{"formula": "β-copper tetraborate(110) surface", "xc": "r²SCAN+U+rVV10", "VBM depth below vacuum [eV]": 7.5}
{"formula": "alpha-gallium oxide(0001) surface", "sg": "R-3c, rhombohedral", "xc": "DFT-r2SCAN", "VBM depth below vacuum [eV]": 7.0}
{"formula": "Mg4Zr", "sg": "C2/m, monoclinic", "xc": "DFT-r2SCAN", "E_form [eV atom⁻¹]": 0.0}
{"formula": "Sc17Ir6WO36", "sg": "P1", "xc": "DFT-r2SCAN", "remark": "the magnetic order is undecided", "maximum local magnetic moment [μ_B]": 1.24, "μ_0M_s [T]": 0.05, "lowest energy among non-FM spin configurations, referenced to FM [meV per magnetic atom]": -1}
{"formula": "Fe3Co4Ga", "sg": "P4/mmm, tetragonal", "xc": "DFT-r2SCAN", "degree of current spin polarization (negative when minority-spin dominated) [%]": 98, "minimum plasma energy ħω_p over all directions [eV]": 5.54, "ω_p (maximum over directions) [eV]": 5.90, "ρλ figure of merit [10⁻¹⁶ Ω m²]": 14.7, "resistivity × electron MFP, best axis [10⁻¹⁶ Ω m²]": 14.5, "product of bulk resistivity and mean free path along the least favourable axis [10⁻¹⁶ Ω m²]": 14.9}
{"formula": "MnAl5", "sg": "P-62m", "case": "neutral Mn vacancy", "xc": "DFT-r2SCAN", "total magnetic moment change ΔM upon vacancy formation [μ_B]": 2}
{"formula": "Mg2CdZnO4", "sg": "I-42m, tetragonal", "xc": "DD-RSH-CAM with spin-orbit coupling", "calculated band-gap energy [eV]": 4.6}
{"formula": "inverse trirutile Mn2TeO6", "sg": "P42/mnm, tetragonal", "xc": "DFT-r2SCAN", "OH adsorption free energy [eV]": 0.91, "OER overpotential [V]": 0.86, "reaction free energy of the OH* → O* step [eV]": 2.09, "absolute difference between 1.6 eV and the free energy change of the OH-to-O step [eV]": 0.49}
{"formula": "MgB7 (magnesium heptaboride)", "sg": "Imma, orthorhombic", "case": "Al(i)", "xc": "r²SCAN, against HSE06's band edges", "depth of the defect's deepest level from the nearer band edge [eV]": 0.78}
{"formula": "MgZrO3 (magnesium zirconate)", "sg": "R-3, rhombohedral", "xc": "r²SCAN+rVV10", "calculated density [g/cm3]": 4.72, "energy above the lowest-energy combination of other phases [meV per atom]": 79, "E_coh [eV atom⁻¹]": 6.68}
{"formula": "Ba2BiNbO6(10-11) surface", "sg": "R-3, rhombohedral", "xc": "band alignment in G0W0 (on r²SCAN's bands)", "remark": "about 1.4 eV more on a face of like energy; a learned potential puts a cut that couldn't be used 0.12 J/m² lower", "ionisation energy of the most stable surface (G₀W₀) [eV]": 4.15, "G0W0 electron affinity [eV]": 0.75}
{"formula": "Rh5Ge2Si", "sg": "Pbam", "xc": "DFT-r2SCAN", "cell volume per atom [A^3/atom]": 14}
{"formula": "BaMg2Sb2", "sg": "P-3m1", "xc": "r²SCAN+rVV10", "shear modulus [GPa]": 28, "modulus of elasticity in tension [GPa]": 68}
{"formula": "Bi3InS6", "sg": "P21/m, monoclinic", "case": "ISPIN = 1", "xc": "r²SCAN+rVV10", "cell volume per atom [A^3/atom]": 25}
{"formula": "Sr2CuZn2", "sg": "C2/m, monoclinic", "xc": "r²SCAN+rVV10", "calculated density [g/cm3]": 4.70, "energy above the lowest-energy combination of other phases [meV per atom]": 24, "E_coh [eV atom⁻¹]": 2.42, "density of states at the Fermi level [per eV per atom]": 0.58}
{"formula": "2H-tungsten diselenide", "sg": "P63/mmc, hexagonal", "xc": "an optimally tuned hybrid (PBE-based, with a spin-orbit correction)", "calculated E_g^dir − E_g (optimally tuned hybrid) [eV]": 0.47}